Computed values

According to PBE, B2 ScRu (Pm-3m) (-0.75% biaxial strain in the (001) plane) has a min. optical phonon freq. at Γ (imag. as negative) of 213.1 cm^-1. At the MACE-MPA-0 (machine-learned potential) level, cadmoselite (CdSe) (-1.5% uniaxial strain along [0001]) shows a min. optical phonon freq. at Γ (imag. as negative) of 34.05 cm^-1. According to SevenNet-0 (machine-learned potential), tetragonal NdY2O4Cl (P4/mmm, no. 123) has a min. optical phonon freq. at Γ (imag. as negative) of -80.87 cm^-1. At the WC level, Ag2PdO2 (Immm) (at 4 GPa) shows a min. optical phonon freq. at Γ (imag. as negative) of 33.37 cm^-1. At the Stillinger-Weber (force field) level, monoclinic ordered Hg0.25Zn0.75S (Pm, no. 6) (+3% biaxial strain in the (010) plane) shows a min. optical phonon freq. at Γ (imag. as negative) of 65.52 cm^-1. At the MACE-MPA-0 (machine-learned potential) level, tetragonal InNaO (P4_222, no. 93) shows a min. optical phonon freq. at Γ (imag. as negative) of -237.0 cm^-1. At the GFN1-xTB (tight binding) level, tetragonal Ga4AlNAs4 (I-4m2, no. 119) shows a min. optical phonon freq. at Γ (imag. as negative) of 47.88 cm^-1. At the r2SCAN level, SnCdSSe (R3m) shows a min. optical phonon freq. at Γ (imag. as negative) of 51.07 cm^-1. According to SevenNet-l3i5 (machine-learned potential), Pd3NiGeSi3 (Pm) has a min. optical phonon freq. at Γ (imag. as negative) of 68.98 cm^-1. At the MACE-MPA-0 (machine-learned potential) level, tetragonal ordered Cd0.5Hg0.5S (P-4m2, no. 115) (+2% uniaxial strain along [110]) shows a min. optical phonon freq. at Γ (imag. as negative) of 34.15 cm^-1. According to PBEsol, trigonal GaAl2 (P-3m1, no. 164) (-2.4% biaxial strain in the (0001) plane) (remark: doubtful: the k-mesh, or the interpolation on it, may be too coarse) has a min. optical phonon freq. at Γ (imag. as negative) of 60.33 cm^-1. In experiments on unstrained ZnS (phase not stated), the electronic permittivity is 5.1 (square of refractive index) and the refractive index is 2.3 (at 1000 nm). According to PBE, 4H-ZnS (+1.6% biaxial strain in the (0001) plane, other dimensions held) has a min. optical phonon freq. at Γ (imag. as negative) of 55.24 cm^-1, a mean clamped-ion dielectric constant of 5.990 and a polarization-averaged long-wavelength refractive index of 2.447. According to MACE-MPA-0 (machine-learned potential), trigonal Ti3Ta3Al2C4 (P3m1, no. 156) has a min. optical phonon freq. at Γ (imag. as negative) of 55.84 cm^-1. According to CHGNet 0.3.0 (machine-learned potential), L10 PtZn (at 6 GPa) (remark: doubtful: it relaxed to a cell whose proportions differ from the given one's by over 8%) has a min. optical phonon freq. at Γ (imag. as negative) of 133.1 cm^-1. At the PET-OMAD-S (machine-learned potential) level, rhombohedral W3Mo4 (R3m, no. 160) shows a min. optical phonon freq. at Γ (imag. as negative) of 130.2 cm^-1. According to PBEsol, a freestanding sheet of HfSSe has a min. optical phonon freq. at Γ (imag. as negative) of 109.8 cm^-1.